First-principles data

HSE06 hybrid DFT run on orthorhombic Hf-Co-Al compound HfCoAl2 [Cmcm], (001) face, film 9.9 angstroms in thickness finished: calculated band gap = 0.00 eV
HSE06 hybrid DFT run on orthorhombic Cd8S5SeTe2 [Pmm2], Vac_Cd^0 defect (site 1 of 6), cell size N_atoms = 32 finished: calculated occupied-unoccupied gap = 0.000 eV, net spin magnetisation per cell = 2 μB, largest atomic spin magnetic moment = 0.348 μB
DFT (PBEsol) run on orthorhombic rhodium silicide Rh5Si3 [Pbam], (010) face, film 15.2 angstroms in thickness finished: work function = 4.40 eV
rev-vdW-DF2 run on Ti-In compound Ti5In4, slab model of the (110) surface, t ≈ 7 Å, outermost In atoms replaced with Pb finished: D(E) averaged from about 0.2 eV below to about 0.2 eV above EF = 1.208 states/eV per atom
DFT (PBEsol) run on InMnVF6 [P312], (11-20) surface, 11.0 Å film finished: valence band maximum below the vacuum level = 4.51 eV
rev-vdW-DF2 run on tetragonal Ti-W compound TiW2 [I4/mmm], (001) face, film 9.5 angstroms in thickness finished: work function = 4.24 eV
vdW-DF2 run on rhombohedral strontium chromium fluoride SrCrF6 [R-3m], (11-20) face, film 10.7 angstroms in thickness finished: magnetic moment = 0.25 μB per atom
HSE03 run on triclinic Sn4Si4C3Ge5 [P1] finished: D(E) averaged from about 0.4 eV below to about 0.4 eV above EF = 0.069 states/eV per atom
SOGGA run on tetragonal V-Mn-Zn compound VMn2Zn [P4/mmm], Zn_V^0 defect, 32-site supercell, all Δμ = 0 relative to the elemental phases (remark: doubtful: it includes the strain energy of another functional's geometry) finished: ΔEf = 0.45 eV
DFT (PBEsol) run on tetragonal Co-Ag-Cu compound CoAgCu5 [I4mm], Vac_Cu^0 defect (site 5 of 5), 35-site supercell, all Δμ = 0 relative to the elemental phases finished: ΔEf = 1.29 eV
DFT (PBEsol) run on terbium scandium germanide TbScGe, slab model of the (001) surface, t ≈ 8 Å, outermost Tb atoms replaced with Lu (remark: doubtful) finished: D(E) averaged from about 0.2 eV below to about 0.2 eV above EF = 1.381 states/eV per atom
r2SCAN meta-GGA run on monoclinic Zr6C3N2 [C2/m] finished: E_form = -1.40 eV atom⁻¹